Computed values

SevenNet-l3i5 (machine-learned potential) predicts that RuCo4Ni (Amm2) has a lowest optical phonon at the zone centre (negative if imaginary) of 93.39 cm⁻¹.

PET-OMat-S (machine-learned potential) gives Al$_3$Ni$_2$Ru$_4$Ti$_3$ (P$\bar{3}$m1) (P$\bar{3}$m1 atomic arrangement with 67% mixed pairs) a lowest optical phonon at the zone centre (negative if imaginary) of 95.16 cm⁻¹.

DFT-HSE06 predicts that HfOs4Zn2Ge (P4/mmm) has a lowest optical phonon at the zone centre (negative if imaginary) of 72.53 cm⁻¹.

PET-OMat-S (machine-learned potential) gives Bi$_4$CuIn$_2$Ni (P3m1) a lowest optical phonon at the zone centre (negative if imaginary) of 39.58 cm⁻¹.

MACE-MPA-0 (machine-learned potential) predicts that CuRu$_3$Ta$_8$ (P4/mmm) has a lowest optical phonon at the zone centre (negative if imaginary) of 39.66 cm⁻¹.

EAM (force field) gives Ta4Pt3 (P6/mmm) a lowest optical phonon at the zone centre (negative if imaginary) of 49.41 cm⁻¹.

DFT-PBEsol gives AlCu$_2$Rh (Pmm2) a lowest optical phonon at the zone centre (negative if imaginary) of 84.40 cm⁻¹.

rVV10 predicts that Cl$_4$H$_2$Si$_2$ (P2$_1$/c) (at a pressure of 4 GPa) has a lowest optical phonon at the zone centre (negative if imaginary) of 56.55 cm⁻¹.

DFT-PBEsol predicts that Ca$_2$Nb$_2$O$_7$ (P2$_1$) has a lowest optical phonon at the zone centre (negative if imaginary) of 59.50 cm⁻¹, a mean electronic relative permittivity of 4.920 and a long-wavelength refractive index (mean over directions) of 2.218. In the lab, it shows a refractive index of 1.97 (single crystal, least principal value).

DFT-PBEsol gives Ga$_6$Mn$_5$ (Immm) a lowest optical phonon at the zone centre (negative if imaginary) of 69.92 cm⁻¹.

PET-OMat-S (machine-learned potential) predicts that GeNb$_3$Ni$_2$Si$_3$ (Cm) has a lowest optical phonon at the zone centre (negative if imaginary) of 101.5 cm⁻¹.

MACE-MPA-0 (machine-learned potential) predicts that MnAu14Sn (P4/mmm) has a lowest optical phonon at the zone centre (negative if imaginary) of 38.75 cm⁻¹.

DFT-r2SCAN gives AgNCO (R3m) a lowest optical phonon at the zone centre (negative if imaginary) of 57.10 cm⁻¹, a mean electronic relative permittivity of 3.171, a long-wavelength refractive index (mean over directions) of 1.781 and a birefringence (extraordinary less ordinary index) of 0.356.

DFT-PBEsol gives Cs$_2$La$_2$OSe$_3$ (P3m1) a lowest optical phonon at the zone centre (negative if imaginary) of 27.45 cm⁻¹.

EAM (force field) predicts that Co$_7$Pb (I4/mmm) has a lowest optical phonon at the zone centre (negative if imaginary) of -35.21 cm⁻¹.

SevenNet-l3i5 (machine-learned potential) predicts that BIn$_3$N$_6$Sc$_2$ (P3m1) has a lowest optical phonon at the zone centre (negative if imaginary) of -775.4 cm⁻¹.